Within r2SCAN, W_Ir at the (111) CTB in Ir in No. 225 (remark: not checked against measurements; the reference site may not be converged) is found to have an E_seg at the site nearest the fault plane, negative for binding of -0.110 eV and a ΔE_seg (most favorable site near the fault, negative = segregation favored) of -0.139 eV.
Within optB88-vdW on rev-vdW-DF2 geometries, an ordered monolayer of the phosphonic acid C2H7O3P (R-PO(OH)2 → RPO3H* + ½ H2, R = ethyl) on bare Cu(100) surface (remark: not checked against measurements; a small difference, which magnifies errors; at one density or more, a proton has passed between the heads, so the equation gives their average form) is found to have a grafting energy per additional molecule between grafting densities of 4.51 and 5.26 nm⁻² (negative = favourable) of -2.2 eV.
a free-standing θ-Al2O3(010) slab (C2/m) with 12 cation layers (hkl relative to a 11.8 Å × 2.9 Å × 5.6 Å cell, unpassivated) was studied in r2SCAN+rVV10 (remark: not checked against measurements), where its effective coordination number in cation layer 7, counted from the surface with the higher vacuum level equals 4.9, its effective coordination number in cation layer 8, counted from the surface with the higher vacuum level equals 4.9, its effective coordination number in cation layer 9, counted from the surface with the higher vacuum level equals 4.9, its effective coordination number in cation layer 10, counted from the surface with the higher vacuum level equals 4.8, its effective coordination number in cation layer 11, counted from the surface with the higher vacuum level equals 4.4 and its effective coordination number in cation layer 12, counted from the surface with the higher vacuum level equals 3.7.
Within r2SCAN+rVV10, Ce-substituted Pca2₁ Hf0.5Zr0.5O2, 6.25% of cation sites (coherently strained (001) film, -3% biaxial, disorder represented by one Hf15Zr15Ce2O64 quasirandom cell, single ferroelectric domain, 1-axis long, 3-axis parallel to the fluorite-referenced polarization) (remark: functionals disagree widely) is found to have a frozen-ion piezoelectric constant e33 of 0.70 C/m² and an e33^int of -1.36 C/m².
Within B2GP-PLYP-D3(BJ)//ωB97X-D3(BJ), the reaction RuI(CO)2(g) → RuI(CO)(g) + CO(g) (remark: not checked against measurements; a ground state's spin is unsure) is found to have a bond dissociation energy (BDE) at 0 K of 2.37 eV.
monoclinic β-Ga2O3 (C2/m) with 8.33% of the Ga atoms replaced by Ti (3.2×10²¹ cm⁻³) (ordered array of neutral impurities, 6 nearest-neighbor O, pure host's r2SCAN lattice, spin-orbit coupling neglected) was studied in r2SCAN (remark: not checked against measurements; dopant states pin the Fermi level, so the carrier count is an estimate), where its mean energy of the minority-spin Ti d level in the conduction band (above the valence band edge) equals 5.96 eV, its bottom of the minority-spin Ti d level in the conduction band (above the valence band edge) equals 4.91 eV, its top of the minority-spin Ti d level in the conduction band (above the valence band edge) equals 8.22 eV, its minority-spin Ti d-level occupancy in the CB equals 0.0 % and its share on Ti of the minority-spin Ti d level in the conduction band equals 65 %.
a single Cu adatom on Mo(110) with both in-plane lattice constants reduced by 1.5% was studied in transition-state theory on PBEsol with r2SCAN+rVV10's prefactor (remark: not checked against measurements), where its hopping rate per path in the easiest direction at 25 °C equals 4.5e+07 s⁻¹, its hopping rate per path in the easiest direction at 100 °C equals 3.4e+08 s⁻¹, its hopping rate per path in the easiest direction at 250 °C equals 3.5e+09 s⁻¹ and its hopping rate per path in the easiest direction at 400 °C equals 1.3e+10 s⁻¹.
Within r2SCAN + T-matrix and Boltzmann transport, arsenic on the gallium site in Ga1 In1 O4 Zn1 in No. 160 (modeled as ordered, uncharged defects at 1E20/cm³) (remark: this method missed its lab check; the real, disordered material conducts heat much less well; rough, as an atom is too loosely held to be harmonic) is found to have an in-plane (⊥ c) lattice thermal conductivity at 300 K of 17.9 W m-1 K-1 and a lattice contribution to the thermal conductivity in the c direction at 300 K of 14.6 W m-1 K-1.